Computed values

At the r2SCAN+rVV10 level, the reaction BH2* → BH* + H* (decomposition of an adsorbed fragment; the group's H moves to a surface Ge atom that is three or more bonds from its site, and its B atom bonds to a surface Ge atom that is bonded to its site) at the two atoms of one dimer (Ge-BH2 and Ge-H) on otherwise clean Ge(001)-2×1, strained by +1.5% in its plane (2.64 nm² cell) (remark: the surface rearranged as it relaxed) shows a H-Ge distance at the transition state (a bond that the reaction forms) of 1.72 Å, a B-Ge distance at the transition state (a bond that the reaction forms) of 2.05 Å, a B-H distance at the transition state (a bond that the reaction breaks) of 2.00 Å and a lower bound on the transition state's imaginary frequency of 842 cm-1. According to r2SCAN+rVV10, the reaction PH* → P* + H* (decomposition of an adsorbed fragment; the group's H moves to a surface Ge atom that is bonded to its site) bridging neighbouring atoms of two dimers in one row (Si and Si) on otherwise uncovered Si0.5Ge0.5(001)-2×1, commensurate with the silicon lattice at −2.0% strain (2.36 nm² supercell) (remark: one random arrangement of the alloy; the reference surface relaxed to a lower form) has a H-Ge distance at the transition state (a bond that the reaction forms) of 1.70 Å, a P-H distance at the transition state (a bond that the reaction breaks) of 2.01 Å and a lower bound on the transition state's imaginary frequency of 863 cm-1.